Computed values

PBEsol (partly with r2SCAN force constants) + T-matrix and Boltzmann transport gives Hf replacing Ga (Hf<sub>Ga</sub>) in zinc-blende GaSb (+1 charge state, 1 × 10²⁰ defects per cm³, at 300 K within the relaxation time approximation, excluding scattering by free carriers) (remark: the same calculation in r2SCAN missed its lab check on dopants that give free carriers; the defect's scattering is probably a little low; the host's gap nearly or wholly closes in this functional) a phonon frequency at 50% cumulative lattice thermal conductivity of 0.85 THz and a phonon mean free path ℓ at which the normalised accumulated κ is 50% of 180 nm.